Calculated properties

r²SCAN+D3(BJ)-ATM gives a neutral Hf vacancy (site 2 of 2) in ScHf$_3$Ir$_{12}$ (P4/mmm) (32-atom cell) a density of states N(E) averaged over approximately E$_F$ ± 0.4 eV of 0.790 states/eV per atom.
r2SCAN predicts that Nb incorporated on the Ta sublattice in Ta$_2$WN$_3$ (P31m) (1 in 12) (remark: doubtful: the cell's symmetry or starting geometry may have kept it from a lower structure) has a density of states N(E) averaged over approximately E$_F$ ± 0.4 eV of 0.481 states/eV per atom.
LDA gives a neutral Ge vacancy (site 2 of 2) in GeSiC3 (Cm) (50-atom cell) a density of states N(E) averaged over approximately E$_F$ ± 0.4 eV of 0.124 states/eV per atom.
PBEsol gives a neutral Pt vacancy (site 1 of 3) in WPt5 (Cmmm) (36-atom cell) a density of states N(E) averaged over approximately E$_F$ ± 0.4 eV of 0.841 states/eV per atom.
r2SCAN gives Ag incorporated on the Cu sublattice (site 2 of 2) in Cu$_4$NiSi$_2$S$_7$ (P1) (1 in 8) a density of states N(E) averaged over approximately E$_F$ ± 0.4 eV of 0.255 states/eV per atom, a spin polarization around the Fermi energy of -28.09 %, a total spin magnetic moment of the cell of 3.991 Bohr magnetons and a highest spin magnetic moment among all atomic sites of 1.286 Bohr magnetons.
r2SCAN gives Cl incorporated on the Te sublattice (site 1 of 3) in Zr$_5$Te$_6$ (P$\bar{3}$m1) (1 in 18) a density of states N(E) averaged over approximately E$_F$ ± 0.4 eV of 0.563 states/eV per atom.
PBEsol predicts that Sc incorporated on the Y sublattice in Y$_2$Co$_3$ZnGe$_4$ (C222) (1 in 6) has a density of states N(E) averaged over approximately E$_F$ ± 0.4 eV of 0.705 states/eV per atom, a spin polarization around the Fermi energy of -9.55 %, a total spin magnetic moment of the cell of 1.54 Bohr magnetons and a highest spin magnetic moment among all atomic sites of 0.588 Bohr magnetons.
PBEsol gives Cu incorporated on the Pd sublattice in LaPd$_2$Ge (Pnma) (1 in 16) a density of states N(E) averaged over approximately E$_F$ ± 0.4 eV of 0.433 states/eV per atom.
HSE06 gives a neutral Ru vacancy in YRuP (P$\bar{6}$2m) (27-atom cell) a density of states N(E) averaged over approximately E$_F$ ± 0.4 eV of 0.185 states/eV per atom.
r²SCAN+D3(BJ)-ATM+SOC predicts that a neutral Hf vacancy (site 1 of 2) in Hf$_4$MoC$_3$N$_2$ (R$\bar{3}$m) (30-atom cell) has a density of states N(E) averaged over approximately E$_F$ ± 0.4 eV of 0.214 states/eV per atom.
r²SCAN+SOC gives Ti$_2$PtPd (Cmmm) a density of states N(E) averaged over approximately E$_F$ ± 0.4 eV of 1.056 states/eV per atom.
LDA predicts that Ti$_{16}$Al$_{15}$Ge (I4/mmm) has a density of states N(E) averaged over approximately E$_F$ ± 0.4 eV of 0.863 states/eV per atom.
BEEF-vdW gives Zn incorporated on the Ga sublattice in Nb$_3$GaC$_2$ (P6$_3$/mmc) (1 in 8) a density of states N(E) averaged over approximately E$_F$ ± 0.4 eV of 0.323 states/eV per atom.
TASK gives PtGaAl$_4$ (Fddd) (remark: doubtful) a density of states N(E) averaged over approximately E$_F$ ± 0.4 eV of 0.214 states/eV per atom.
PBEsol gives Ca2Nb4IrPt3 (Amm2) a density of states N(E) averaged over approximately E$_F$ ± 0.4 eV of 0.979 states/eV per atom, a Hill-averaged shear modulus G$_H$ of 16.29 GPa, a Hill-averaged Young's modulus of 46.87 GPa, an ω$_{max}$(Γ) of the simulation cell of 247.2 cm⁻¹, a Hill-averaged Poisson ratio of 0.439 and a polycrystalline longitudinal sound velocity of 3.867 km/s.
HSE12 predicts that Sr$_2$Pt$_2$Sn (P$\bar{1}$) has a density of states N(E) averaged over approximately E$_F$ ± 0.4 eV of 0.382 states/eV per atom.